amorphous InGaZnO4 of low density (5.24 g/cm³), O atom (bonded to 1 In, 1 Ga and 1 Zn; to 2 In, 1 Ga and 1 Zn without the defect; 2.94 Å from the defect) at an O vacancy (charge +2; the missing O was bonded to 2 In and 2 Zn; nearest metals In at 2.0 Å, Zn at 2.2 Å, Zn at 2.3 Å, Ga at 3.4 Å and Ga at 3.8 Å) by HSE06 on r2SCAN geometries (remark: such values missed their lab check; a learned potential made the glass; includes a lasting rearrangement of the glass; the sign means little, as η is near 1) -> quadrupole coupling C_Q of ¹⁷O 2.61 MHz